Calculated properties

Ca-Ga-Sn compound CaGa$_2$Sn (P4/mmm, #123); rSCAN; average DOS within approximately ±0.4 eV of the Fermi level 0.444 states/eV per atom
Ta5Si3 (Fmmm); r2SCAN+rVV10; average DOS within approximately ±0.4 eV of the Fermi level 0.333 states/eV per atom